DFT results

formula & symmetry & method & result \\
\hline
ClMgPSr & P3m1 & DFT-PBEsol & elastic constant C13 27.51 GPa; elastic constant C33 74.65 GPa; elastic constant C44 14.52 GPa; Poisson's ratio (Voigt–Reuss–Hill average) 0.294; longitudinal acoustic velocity (polycrystalline average) 5.113 km s⁻¹; transverse sound velocity v_t of the polycrystalline aggregate 2.763 km s⁻¹ \\
Cd4MgSe5 & I-4m2 & DFT-PBEsol & elastic constant C13 45.01 GPa; elastic constant C33 61.22 GPa; elastic constant C44 22.25 GPa; Poisson's ratio (Voigt–Reuss–Hill average) 0.363; longitudinal acoustic velocity (polycrystalline average) 3.702 km s⁻¹; transverse sound velocity v_t of the polycrystalline aggregate 1.714 km s⁻¹ \\
MgN4Sc2Sn & I-42m & DFT-PBEsol & elastic constant C13 118.6 GPa; elastic constant C33 169.2 GPa; elastic constant C44 67.98 GPa; Poisson's ratio (Voigt–Reuss–Hill average) 0.346; longitudinal acoustic velocity (polycrystalline average) 6.809 km s⁻¹; transverse sound velocity v_t of the polycrystalline aggregate 3.306 km s⁻¹ \\
Br6CsLi2Sb & R-3 & DFT-PBEsol & elastic constant C13 6.16 GPa; elastic constant C33 20.31 GPa; elastic constant C44 4.11 GPa; Poisson's ratio (Voigt–Reuss–Hill average) 0.285; longitudinal acoustic velocity (polycrystalline average) 2.438 km s⁻¹; transverse sound velocity v_t of the polycrystalline aggregate 1.336 km s⁻¹ \\
MgSr2Zn & P4/mmm & HISS & elastic constant C13 16.87 GPa; elastic constant C33 25.60 GPa; elastic constant C44 20.25 GPa; Poisson's ratio (Voigt–Reuss–Hill average) 0.233; longitudinal acoustic velocity (polycrystalline average) 3.480 km s⁻¹; transverse sound velocity v_t of the polycrystalline aggregate 2.053 km s⁻¹ \\
KHI2 & I4/mcm & DFT-PBEsol & elastic constant C13 5.63 GPa; elastic constant C33 12.82 GPa; elastic constant C44 3.88 GPa; Poisson's ratio (Voigt–Reuss–Hill average) 0.275; longitudinal acoustic velocity (polycrystalline average) 2.246 km s⁻¹; transverse sound velocity v_t of the polycrystalline aggregate 1.251 km s⁻¹ \\
SSe2TeV2 & P3m1 & rVV10 & elastic constant C13 17.09 GPa; elastic constant C33 47.55 GPa; elastic constant C44 9.54 GPa; maximum spin magnetic moment on a single atom 1.016 μB; Poisson's ratio (Voigt–Reuss–Hill average) 0.263 \\
Al6As5Sb & P3m1 & DFT-PBEsol & elastic constant C13 34.10 GPa; elastic constant C33 140.9 GPa; elastic constant C44 28.96 GPa; Poisson's ratio (Voigt–Reuss–Hill average) 0.275; Vickers hardness (empirical model) 5.435 GPa; longitudinal acoustic velocity (polycrystalline average) 5.509 km s⁻¹ \\
CdLi2MgN2 & R3m & DFT-PBEsol & elastic constant C13 80.20 GPa; elastic constant C33 146.3 GPa; elastic constant C44 79.47 GPa; Poisson's ratio (Voigt–Reuss–Hill average) 0.262; longitudinal acoustic velocity (polycrystalline average) 6.309 km s⁻¹; transverse sound velocity v_t of the polycrystalline aggregate 3.586 km s⁻¹ \\
Al5NP4 & R3m & DFT-PBEsol & elastic constant C13 55.30 GPa; elastic constant C33 201.3 GPa; elastic constant C44 39.98 GPa; Poisson's ratio (Voigt–Reuss–Hill average) 0.307; Vickers hardness (empirical model) 6.351 GPa; longitudinal acoustic velocity (polycrystalline average) 7.819 km s⁻¹ \\
BiF6HgNa & P3 & DFT (r2SCAN) & elastic constant C13 68.02 GPa; elastic constant C33 130.6 GPa; elastic constant C44 32.27 GPa; Poisson's ratio (Voigt–Reuss–Hill average) 0.338; longitudinal acoustic velocity (polycrystalline average) 4.068 km s⁻¹; transverse sound velocity v_t of the polycrystalline aggregate 2.011 km s⁻¹ \\
CdMgTe3Zn & P63mc & DFT-PBEsol & elastic constant C13 27.19 GPa; elastic constant C33 75.25 GPa; elastic constant C44 11.85 GPa; Poisson's ratio (Voigt–Reuss–Hill average) 0.342; longitudinal acoustic velocity (polycrystalline average) 3.455 km s⁻¹; transverse sound velocity v_t of the polycrystalline aggregate 1.695 km s⁻¹ \\
MgScTa & P3m1 & DFT-PBEsol & elastic constant C13 30.22 GPa; elastic constant C33 179.4 GPa; elastic constant C44 32.36 GPa; free-carrier plasma energy averaged over all directions 2.902 eV; in-plane Drude plasma frequency 3.409 eV; bare c-axis plasma frequency ω_p,c 1.423 eV \\
CoRhZr2 & P4/mmm & hybrid DFT (HSE06) & elastic constant C13 107.1 GPa; elastic constant C33 223.9 GPa; elastic constant C44 57.52 GPa; maximum spin magnetic moment on a single atom 1.872 μB; Poisson's ratio (Voigt–Reuss–Hill average) 0.340; longitudinal acoustic velocity (polycrystalline average) 5.168 km s⁻¹ \\
CsNa2BN2 & I4/mmm & DFT-PBEsol & elastic constant C13 30.25 GPa; elastic constant C33 64.28 GPa; elastic constant C44 16.82 GPa; Poisson's ratio (Voigt–Reuss–Hill average) 0.293; longitudinal acoustic velocity (polycrystalline average) 4.431 km s⁻¹; transverse sound velocity v_t of the polycrystalline aggregate 2.399 km s⁻¹ \\
HfO3Zn & R3c & DFT (r2SCAN) & elastic constant C13 120.7 GPa; elastic constant C33 260.8 GPa; elastic constant C44 82.78 GPa; Poisson's ratio (Voigt–Reuss–Hill average) 0.303; longitudinal acoustic velocity (polycrystalline average) 5.925 km s⁻¹; transverse sound velocity v_t of the polycrystalline aggregate 3.148 km s⁻¹ \\